{"compound": "CoCs₃NiO₅", "space_group": "P2₁/m", "method": "r²SCAN", "remark": "the magnetic order is undecided", "largest atomic moment [μB]": 2.74, "magnetisation [T]": 0.05, "size of the spin polarisation at Fermi level [%]": 56, "lead of parallel spins over the best other order [meV per magnetic atom]": -196.5}
{"compound": "Li₃MnNi₃O₈", "space_group": "C2/m", "method": "r²SCAN", "remark": "the magnetic order is undecided", "largest atomic moment [μB]": 2.45, "magnetisation [T]": 0.17, "lead of parallel spins over the best other order [meV per magnetic atom]": -43}
{"compound": "RbFeF4", "space_group": "P4/mmm", "method": "r²SCAN", "largest atomic moment [μB]": 3.94, "magnetisation [T]": 0.00, "lead of parallel spins over the best other order [meV per magnetic atom]": -155}
{"compound": "Co₂Li₃O₅", "space_group": "P-1", "method": "r²SCAN+U", "largest atomic moment [μB]": 0.92, "magnetisation [T]": 0.00, "lead of parallel spins over the best other order [meV per magnetic atom]": -4}
{"compound": "AsNV₃", "space_group": "Cmcm", "method": "r²SCAN+rVV10", "largest atomic moment [μB]": 0.86, "magnetisation [T]": 0.00, "size of the spin polarisation at Fermi level [%]": 0.0, "lead of parallel spins over the best other order [meV per magnetic atom]": -6}
{"compound": "dicalcium ferrite", "space_group": "Cmce", "method": "r²SCAN+U", "largest atomic moment [μB]": 3.74, "magnetisation [T]": 0.00, "lead of parallel spins over the best other order [meV per magnetic atom]": -287.9, "measured": "Ca2Fe2O5 (Pnma): ordered moment = 4.5 μB (for Fe, 4.2 K)"}
{"compound": "CrNaO₆S", "space_group": "C2/m", "method": "r²SCAN+U", "remark": "the magnetic order is undecided", "largest atomic moment [μB]": 0.83, "magnetisation [T]": 0.10, "lead of parallel spins over the best other order [meV per magnetic atom]": 0.0}
{"compound": "Ba₃CrO₅", "space_group": "I4/mcm", "method": "GGA-PBE", "largest atomic moment [μB]": 1.40, "magnetisation [T]": 0.00, "lead of parallel spins over the best other order [meV per magnetic atom]": -3}
{"compound": "GdBrCl", "space_group": "P63mc", "method": "r²SCAN+rVV10", "largest atomic moment [μB]": 7.30, "magnetisation [T]": 0.00, "lead of parallel spins over the best other order [meV per magnetic atom]": -1}
{"compound": "FeO₆SbV", "space_group": "P4₂nm", "method": "r²SCAN", "largest atomic moment [μB]": 3.89, "magnetisation [T]": 0.00, "lead of parallel spins over the best other order [meV per magnetic atom]": -41}
{"compound": "Cs3Fe3O4(SeO3)2", "space_group": "C2", "method": "GGA-PBE", "largest atomic moment [μB]": 3.16, "magnetisation [T]": 0.00, "lead of parallel spins over the best other order [meV per magnetic atom]": -613}
{"compound": "CaU2O6", "space_group": "Immm", "method": "r²SCAN", "largest atomic moment [μB]": 0.87, "magnetisation [T]": 0.00, "lead of parallel spins over the best other order [meV per magnetic atom]": -2}